Calculated properties

* bare tungsten(110), methoxo(methyl)bis(methylcyclopentadienyl)hafnium adsorbed on a full inhibitor layer of (dimethylamino)trimethylsilane (bound by SiMe3(NMe2) → SiC5H14N* + ½ H2; 2.0 per nm²), less one molecule per cell,, in-plane cell area 1.48 nm², pressure of the gas 10 Pa: transition-state theory on rev-vdW-DF2//r2SCAN+rVV10 (remark: not checked against measurements; with estimated vibrations) log10 of the equilibrium fractional coverage by the intact molecule at 250 °C, ignoring reactions -1.1
* NH2/NH-terminated amorphous Si3N4 (4.3 NH2/nm², 4.3 NH/nm²), MoO2Cl2 adsorbed on a full inhibitor layer of 1,2,4-triazole (bound by triazole + NH2* → C2H2N3* + NH3; 3.4 per nm²), in-plane cell area 1.16 nm², pressure of the gas 10 Pa: transition-state theory on rev-vdW-DF2//r2SCAN+rVV10 (remark: not checked against measurements; one patch of a glass that a learned potential made; the slab has a lower form; with estimated vibrations) log10 of the equilibrium fractional coverage by the intact molecule at 400 °C, ignoring reactions -5.5
* a-SiO2 with a surface OH coverage of 4.1 per nm², (ethylcyclopentadienyl)(pyrrolyl)ruthenium adsorbed on a full inhibitor layer of bis(dimethylamino)dimethylsilane (bound by SiMe2(NMe2)2 + H* → SiC4H12N* + C2H7N; 2.1 per nm²), in-plane cell area 1.45 nm², pressure of the gas 10 Pa: transition-state theory on HSE06-D3(BJ)//r2SCAN+rVV10 (remark: not checked against measurements; one patch of a glass that a learned potential made; the slab has a lower form; with estimated vibrations) log10 of the equilibrium fractional coverage by the intact molecule at 250 °C, ignoring reactions -7.9
* TiN(100) (clean surface), Mo(C6H6)2 adsorbed on a full inhibitor layer of acetylacetone (enol) (bound by Hacac → C5H7O2* + ½ H2; 3.4 per nm²), in-plane cell area 1.78 nm², pressure of the gas 10 Pa: transition-state theory on r2SCAN+rVV10 (remark: not checked against measurements; a structure isn't fully relaxed; its electronic state is in doubt; with estimated vibrations) log10 of the equilibrium fractional coverage by the intact molecule at 250 °C, ignoring reactions -7.6
* a-HfO2 with a surface OH coverage of 6.7 per nm², bis(dimethylamino)dimethylsilane adsorbed, in-plane cell area 1.19 nm², pressure of the gas 10 Pa: transition-state theory on optB88-vdW//r2SCAN+rVV10 (remark: not checked against measurements; one patch of a glass that a learned potential made) log10 of the equilibrium fractional coverage by the intact molecule at 250 °C, ignoring reactions -4.7
* bare Cu(111), MoCl5 adsorbed on a full inhibitor layer of butanethiol (bound by BuSH → C4H9S* + ½ H2; 6.1 per nm²), less one molecule per cell,, 1.48 nm² cell, gas at 10 Pa: transition-state theory on rev-vdW-DF2//r2SCAN+rVV10 (remark: not checked against measurements; each molecule is taken to wait as the bound ion; it binds more strongly between the inhibitors; the adsorbed precursor is ionized, so this holds only at about one per cell; with estimated vibrations) log10 of the equilibrium fractional coverage by the intact molecule at 400 °C, ignoring reactions -3.5
* bare Mo(110), MoO2Cl2 adsorbed on a full inhibitor layer of (diethylamino)trimethylsilane (bound by SiMe3(NEt2) → C4H10N* + SiC3H9*; 1.3 per nm²), 1.54 nm² cell, gas at 10 Pa: transition-state theory on r2SCAN+rVV10 (remark: not checked against measurements; with estimated vibrations) log10 of the equilibrium fractional coverage by the intact molecule at 400 °C, ignoring reactions -4.2
* bare ruthenium(0001), tetrakis(dimethylamido)titanium adsorbed on a full inhibitor layer of bis(dimethylamino)dimethylsilane (bound by SiMe2(NMe2)2 → SiC6H17N2* + ½ H2; 1.9 per nm²), in-plane cell area 1.57 nm², pressure of the gas 10 Pa: transition-state theory on rev-vdW-DF2//r2SCAN+rVV10 (remark: not checked against measurements; with estimated vibrations) log10 of the equilibrium fractional coverage by the intact molecule at 250 °C, ignoring reactions -10.5
* a-Al2O3 with a surface OH coverage of 7.2 per nm², isopropoxodimethylaluminium adsorbed on a full inhibitor layer of acetylacetone (enol) (bound by Hacac + OH* → C5H7O2* + H2O; 3.6 per nm²), in-plane cell area 1.11 nm², pressure of the gas 10 Pa: transition-state theory on rev-vdW-DF2//r2SCAN+rVV10 (remark: not checked against measurements; one patch of a glass that a learned potential made; the slab has a lower form; with estimated vibrations) log10 of the equilibrium fractional coverage by the intact molecule at 250 °C, ignoring reactions -3.7
* a-TiO2 with a surface OH coverage of 4.1 per nm², TiCl4 adsorbed on a full inhibitor layer of acetic acid (bound by AcOH + OH* → C2H3O2* + H2O; 4.1 per nm²), less one molecule per cell,, in-plane cell area 1.46 nm², pressure of the gas 10 Pa: transition-state theory on HSE06-D3(BJ)//r2SCAN+rVV10 (remark: not checked against measurements; one patch of a glass that a learned potential made; with estimated vibrations) log10 of the equilibrium fractional coverage by the intact molecule at 250 °C, ignoring reactions -4.0
* a-Ta2O5 with a surface OH coverage of 4.7 per nm², bis(ethylcyclopentadienyl)ruthenium adsorbed on a full inhibitor layer of bis(dimethylamino)dimethylsilane (bound by SiMe2(NMe2)2 + H* → SiC4H12N* + C2H7N; 3.1 per nm²), in-plane cell area 1.27 nm², pressure of the gas 10 Pa: transition-state theory on rev-vdW-DF2//r2SCAN+rVV10 (remark: not checked against measurements; one patch of a glass that a learned potential made; the slab has a lower form; with estimated vibrations) log10 of the equilibrium fractional coverage by the intact molecule at 250 °C, ignoring reactions -10.0
* amorphous WO3 with 4.1 OH per nm² (a model of tungsten's native oxide), MoO2Cl2 adsorbed on a full inhibitor layer of bis(dimethylamino)dimethylsilane (bound by SiMe2(NMe2)2 + 2 H* → SiC4H13N* + C2H7N; 2.0 per nm²), 1.46 nm² cell, gas at 10 Pa: transition-state theory on ωB97M-V//r2SCAN+rVV10 (remark: not checked against measurements; one patch of a glass that a learned potential made; other bonds change too; with estimated vibrations) log10 of the equilibrium fractional coverage by the intact molecule at 400 °C, ignoring reactions -7.0
* clean p(2×2)-reconstructed Ge(100) surface with asymmetric dimers, PH3 adsorbed, in-plane cell area 1.28 nm², pressure of the gas 10 Pa: transition-state theory on r2SCAN+rVV10 log10 of the equilibrium fractional coverage by the intact molecule at 250 °C, ignoring reactions -1.9